monoclinic Ni4Pt3Fe5 [Pm] | r²SCAN | net moment 1.6 μB/atom
AlIn3N4 [P-43m], Fe substituting for Al, 1 in 4 | r²SCAN | lattice constant a 4.846 Å | mean distance from the doped site to its 4 nearest neighbours 1.985 Å | change in volume per atom 0.750 %
ZrO2 [P42/nmc], (100) surface, 7.2 Å film | GGA-PBE | mean distance to the nearest neighbour 2.022 Å | distance between the film's outermost nuclei 5.701 Å | shortest distance between two atoms 2.006 Å
(001)-oriented orthorhombic NbTa2Si6 surface [C222], thickness t = 13.2 Å | GGA-PBE | surface energy 2.4 J/m2
(110)-oriented B3 AlSb surface, thickness t = 4.4 Å | LAK | ionization energy 5.3 eV; vs experiment: ionisation energy 5.22 eV (single crystal, (110) face, 2e+17 carriers per cm³, 300 K, p-type, photoemission threshold)
(100)-oriented tetragonal YBaAs surface [I4/mmm], thickness t = 6.7 Å | GGA-PBE | surface energy 0.2 J/m2
trigonal Ta2ZrC3 [P-3m1], tantalum-site titanium (TiTa), 1 in every 8 substituted | optB88-vdW | density of states within about 0.4 eV of the Fermi level 0.282 states/eV per atom
(010)-oriented orthorhombic ordered AlP0.6As0.4 surface [Imm2], thickness t = 9.8 Å | r²SCAN | ionization energy 5.9 eV
monoclinic ordered Al0.25In0.25Ga0.5As [Pm] | PET-MAD-S 1.6 (machine-learned potential) | energy of mixing from InGaAs2 and AlGaAs2 in the P3m1 structure 1.369 meV/atom
(101)-oriented tetragonal Pb2Pd surface [I4/mcm], thickness t = 11.1 Å | GGA-PBEsol | work function 4.1 eV
monoclinic ordered In0.6Ga0.4Te0.6Se0.4 [C2/m] | GGA-PBE | volume 27 Å³/atom
trigonal Al2W3Ti3C4 [P-3m1] | GGA-PBE | density of states within about 0.4 eV of the Fermi level 0.411 states/eV per atom